According to DFT (r2SCAN), the Co interstitial (Co_i) in A-La2O3 (remark: this charge state isn't settled) has a nearest-neighbor Co-O distance (charge state +5) of 1.75 Å, a nearest-neighbor Co-O distance (charge state +4) of 1.78 Å and a nearest-neighbor Co-O distance (charge state -3) of 2.00 Å.